| Crystal | Case | Functional | Remark | Molecular ΔE_ads (negative for binding) [eV] |
|---|---|---|---|---|
| methylated a-SiO2 representing SiOCH, with surface densities of 2.8 nm⁻² for Si-CH3 and 1.4 nm⁻² for OH | ethanol adsorbed, surface cell area 1.45 nm² | rev-vdW-DF2//r²SCAN+rVV10 | not checked against measurements; one patch of a glass that a learned potential made; the slab may have a lower form | -0.73 |
| clean W(110) surface | HfCl4 adsorbed on a full inhibitor layer of trimethoxy(propyl)silane (bound by Si(nPr)(OMe)3 → SiC5H13O2* + CH2O* + ½ H2; 2.0 per nm²), surface cell area 1.48 nm² | r²SCAN+rVV10 | not checked against measurements | -1.98 |
| amorphous HfO2 surface with an OH density of 6.7 nm⁻² | H2O adsorbed on a full inhibitor layer of pivalic acid (bound by tBuCOOH + OH* → C5H9O2* + H2O; 3.3 per nm²), surface cell area 1.19 nm² | rev-vdW-DF2//r²SCAN+rVV10 | r2SCAN+rVV10 missed its lab check on layers' densities and losses; one patch of a glass that a learned potential made | -0.68 |
| bare Ru(0001) | (cyclopentadienyl)tris(dimethylamido)hafnium adsorbed on a full inhibitor layer of butanoic acid (bound by nPrCOOH → C4H7O2* + ½ H2; 6.3 per nm²), less one molecule per cell,, 1.57 nm² cell | optB88-vdW//r²SCAN+rVV10 | not checked against measurements | -0.83 |
| amorphous Al2O3 surface with an OH density of 7.2 nm⁻² | tricarbonyl(cycloheptatriene)molybdenum adsorbed on a full inhibitor layer of butylphosphonic acid (bound by BuPO3H2 + OH* → PC4H10O3* + H2O; 5.4 per nm²), less one molecule per cell,, surface cell area 1.11 nm² | ωB97M-V//r²SCAN+rVV10 | not checked against measurements; one patch of a glass that a learned potential made; the reference layer relaxed to a lower form; the slab has a lower form | -0.87 |
| bare TiN(100) | bis(ethylcyclopentadienyl)ruthenium adsorbed on a full inhibitor layer of CF3COOH (bound by CF3COOH → C2O2F3* + ½ H2; 5.6 per nm²), less one molecule per cell,, 1.78 nm² cell | r²SCAN+rVV10 | not checked against measurements | -0.68 |
| amorphous Si3N4 with 4.3 NH2 and 4.3 NH per nm² | WF6 adsorbed on a full inhibitor layer of acetic acid (bound by AcOH + NH2* → C2H3O2* + NH3; 4.3 per nm²), 1.16 nm² cell | HSE06-D3(BJ)//r²SCAN+rVV10 | not checked against measurements; one patch of a glass that a learned potential made; the slab has a lower form | -0.51 |
| clean Cu(111) surface | p-toluidine adsorbed, surface cell area 0.88 nm² | rev-vdW-DF2//r²SCAN+rVV10 | this method missed its lab check on desorption | -0.98 |
| clean Mo(110) surface | MoCl5 adsorbed on a full inhibitor layer of (dimethylamino)trimethylsilane (bound by SiMe3(NMe2) → SiC5H14N* + ½ H2; 2.0 per nm²), surface cell area 1.54 nm² | r²SCAN+rVV10 | not checked against measurements; the inhibitors move aside, over an unknown barrier | -3.88 |